Compound & System & Method & Remark & Result \\
\hline
N_Si–H complex near the Si(001)/Si3N4 interface & in the silicon, 2.1 Å away from interface 1 & HSE06 & one site in one model; its depth differs with its charge; this method missed its lab check & isotropic Si-29 hyperfine coupling of the atom with the most spin (charge state -1) -265.5 MHz \\
oxygen vacancy (V_O) close to the interface between amorphous La2O3 and amorphous SiO2 & 6.0 Å from interface 1 in a-SiO2, coordinated by 2 Si & HSE06 & one site in one model; this method missed its lab check & isotropic Si-29 hyperfine coupling of the atom with the most spin (charge state +1) -1256.8 MHz \\